Calculated properties

formula, symmetry, case, functional, remark, result
reaction RuCp2* → Ru(Cp)* + (Cp)* on Al-terminated RuAl(100) precovered with 6.2 CH3 per nm², -, supercell area of 1.61 nm², harmonic transition-state theory on RPBE//rev-vdW-DF2, "the saddle has no imaginary mode on a rigid slab; a lower path may have been missed; DFT didn't follow the whole path; may be too fast, as any rise to the separated fragments isn't counted; the reactant is unbound in this method, so this means little", log10(kf/s⁻¹) at 200 °C -14.0; log10(kf/s⁻¹) at 300 °C -9.4; log10(kf/s⁻¹) at 400 °C -6.1
theta-aluminum oxide, C2/m, "Hf–vacancy complex (Hf_Al–V_Al), charge 0, spin 1, on the Al site with 4 O at a mean 1.77 Å and the Al site with 4 O at a mean 1.77 Å, about Cs symmetry, nucleus: Al with 4 O at 1.75 to 1.79 Å, 3.19 Å from the atom with the most spin, mean of 2 alike", DD-PBE0 on HSE06 geometries, the ground state is unsure; the isotropic part lacks core polarization, isotropic component of the aluminum-27 hyperfine interaction -1.55 MHz; b(²⁷Al) = (A∥ − A_iso)/2 0.32 MHz
HF/HCl-induced Si–N scission in Si(CH3)(OH)2-NHSiH3 (a cluster mimicking SiCN) in aqueous medium, -, "3 more waters included explicitly, 1 mol dm⁻³ etchant with its components already associated, proceeds associatively", ωB97M-V/SMD//B3LYP-D4, this method missed its lab check, "ΔG of the reactant complex vs. separated reactants (25 °C) -1.7 kJ mol⁻¹; ΔG‡(TS1) vs. separated reactants (Si–F formation + H transfer, 25 °C) 21.4 kJ mol⁻¹; Gibbs free energy change for forming the intermediate adduct from the separated reactants at 25 °C -12.1 kJ mol⁻¹; G(product complex) − G(separated reactants) at 25 °C -79.8 kJ mol⁻¹"
reaction Si2Cl6* → 2 SiCl3* on Ni/Si-terminated NiSi(111) precovered with 5.2 Cl per nm², -, supercell area of 1.16 nm², RPBE//rev-vdW-DF2, "the search may have missed a lower arrangement of the layer; only an estimate, as no saddle converged", transition-state energy relative to the gas-phase reactant 4.23 eV
amorphous In-Ga-Zn-O (In:Ga:Zn = 1:4:1), -, "O atom (bonded to 1 In, 1 Ga and 1 Zn; 3.48 Å from the defect) at an O vacancy (charge 0; the missing O was bonded to 1 In, 1 Ga and 1 Zn; nearest metals In at 2.3 Å, Zn at 2.3 Å, Ga at 2.6 Å, Ga at 2.6 Å and Zn at 3.2 Å)", DFT (r2SCAN), not checked against measurements; a learned potential made the glass; it may ionize in a larger cell; includes a lasting rearrangement of the glass; with the core hole its sign may differ, initial-state O 1s core-level shift (CLS) from the mean O binding energy in the defect-free film -0.20 eV; initial-state chemical shift of the O 1s XPS binding energy from the same atom's defect-free value 0.07 eV
otherwise H-covered 3C-SiC(001)-2×1, -, "reaction CH3* → CH2* + H* (decomposition of an adsorbed fragment; the group's H moves to a surface Si atom that is bonded to its site) at the two atoms of one dimer (Si-CH3 and bare Si), 1.52 nm² cell", rev-vdW-DF2//r²SCAN+rVV10, r2SCAN+rVV10 missed its lab check on barriers, activation energy Ea 2.23 eV; energy barrier of the reverse step 1.61 eV
OH-terminated α-cristobalite SiO2(101) bearing 4.9 single Si–OH groups per square nanometer, -, "N atom (in CuH3N2; bonded to H, N and Cu) of the adsorbed product of the step O-Cu(hfac)* + N2H4 → O-Cu(NHNH2)* + Hhfac (earlier: Cu(hfac)2 binds at O-H and loses hfac as Hhfac), surface coverage 0.61 nm⁻²", HSE06 ΔSCF on r²SCAN+rVV10 geometries, "not checked against measurements; the product may have lower forms; less sure, as electrons probably drifted into a level that the hole pulls down; about the mean of a spin-split line", ΔBE(N 1s) vs. N bonded to 2 H and N in N2H4(g) 0.24 eV
bare Co(0001), -, "band of the Mo-Cl stretch of Cl bonded to Co and Mo (mixed with the symmetric Co-O stretch of O bonded to two Co and Mo; 2 modes per cell) at the reacting site after the step MoO2Cl2 → MoOCl2* + O*, 0.8 nm² cell", DFT-PBEsol, the product may have lower forms, average length of the stretching bonds 2.335 Å
amorphous In-Ga-Zn-O (In:Ga:Zn = 4:1:1), -, "In atom (bonded to 5 O; 3.12 Å from the defect) at interstitial H (charge +1; as a hydroxyl; nearest metals Zn at 2.4 Å, Ga at 2.5 Å, In at 2.6 Å, In at 2.8 Å and In at 2.9 Å)", HSE06 on r²SCAN geometries, "such values missed their lab check, which had only other elements; a learned potential made the glass", quadrupole coupling constant C_Q of ¹¹⁵In 110 MHz
amorphous indium-zinc oxide (2:1 In:Zn), -, "Zn atom (bonded to 4 O; 3.67 Å from the defect) at two interstitial H from a split H2 (charge 0; as one H on metal and a hydroxyl; the metals nearest to either H are Zn at 1.6 Å, Zn at 2.4 Å, In at 2.5 Å, Zn at 2.6 Å and In at 2.7 Å)", DFT (r2SCAN), not checked against measurements; a learned potential made the glass; with the core hole its sign may differ, initial-state Zn 1s core-level shift (CLS) from the mean Zn binding energy in the defect-free film -0.03 eV; initial-state chemical shift of the Zn 1s XPS binding energy from the same atom's defect-free value -0.05 eV
GaSb (F-43m) with C on 6.25% of the Ga sites (1.1×10²¹ cm⁻³), -, "periodic array of neutral dopants, at the undoped r2SCAN+rVV10 lattice, no spin-orbit coupling", HSE06 on r²SCAN geometries, not checked against measurements; its carriers are neither clearly free nor bound; the conduction band edge is ill-defined, "majority-spin energy shift due to doping of the lowest-lying state of the split conduction band bottom -1.025 eV; fraction of the majority-spin conduction-band-edge spectral weight in the lowest of its split levels 51 %; energy change from undoped to doped crystal for the second-lowest majority-spin sublevel of the conduction band minimum 0.519 eV; spectral weight of level 2 (second-lowest in energy) of the split conduction band edge, majority spin 32 %; third-lowest conduction band edge sublevel shift on doping (majority spin) 0.987 eV; majority-spin spectral weight of the third-lowest split conduction-band-edge level 13 %"
"ZnO(10-10) (wurtzite, clean surface)", -, "C atom (in C4H10AlO; bonded to 3 H and C; one of 2 alike) of the adsorbed product of the step AlMe2(OiPr) → AlMe(OiPr)* + Me*, surface coverage 0.75 nm⁻²", r²SCAN ΔSCF on r²SCAN+rVV10 geometries, not checked against measurements; the product may have lower forms, "C 1s core-level shift (CLS) referenced to the C atom with 3 H and one C as neighbors in an isolated AlMe2(OiPr) molecule -0.53 eV; initial-state part of the C 1s shift (relative to C bonded to 3 H and C in gaseous AlMe2(OiPr)) 0.57 eV; ΔEFS, final-state contribution to the C 1s BE shift relative to C bonded to 3 H and C in gaseous DMAI -1.10 eV"
gas-phase ligand-exchange reaction InF3 + GeH4 → InHF2 + GeH3F, -, -, PBE0-D3(BJ)//ωB97X-D3(BJ), not checked against measurements, 298 K reaction enthalpy -38.2 kJ mol⁻¹
elementary step CHCHNCH* + * → CHCHN* + CH* on Al-terminated NiAl(100), -, -, rev-vdW-DF2, not checked against measurements, ΔE of reaction with adsorbates at infinite separation -1.15 eV
β-gallium(III) oxide, -, "Sr-for-Ga substitution (Sr_Ga), charge +2, spin 3/2, on the Ga site with 6 O at a mean 2.00 Å, about Cs symmetry, nucleus: O with 2 Ga at 1.88 to 2.04 Å and 1 Sr at 2.39 Å, with the most spin, mean of 2 alike", PBEsol on HSE06 geometries, "a lower, rearranged state exists; a state with opposed spins is lower; the ground state is unsure", ¹⁷O Fermi contact term -20.4 MHz; ¹⁷O anisotropic HFCC A_aniso (A∥ = A_iso + 2A_aniso) -23.5 MHz; electric quadrupole interaction constant eQV_zz/h of O-17 -6.30 MHz; ∫(ρ↑ − ρ↓) dV over the atom's Voronoi cell 0.473 electrons
Zn2SnO4 (zinc orthostannate), P4_122, B-for-Sn substitution (B_Sn), DD-RSH-CAM, the carriers may be the host's own; a charge may not be stable; a further charge may be stable; this method missed its lab check, upper limit of the stable charge-state range 3 e